Calculated properties

We ran PBEsol on the P<sub>O</sub> defect in wurtzite BeO (P6<sub>3</sub>mc) (neutral, 1 unpaired electron) (remark: its small supercell probably lowers the symmetry; from a small supercell, whose images affect the defect strongly; rough, as an atom is too loosely held to be harmonic) and found that its k<sub>stretch</sub>(P–Be) for the nearest Be is 13.5 eV/Å², its k<sub>stretch</sub>(P–Be) for the 2nd closest Be atom to P is 12.5 eV/Å², its P–Be stretching force constant for the 3rd nearest Be atom is 7.8 eV/Å² and its bond-stretching force constant k between P and its 4th closest Be atom is 8.7 eV/Å².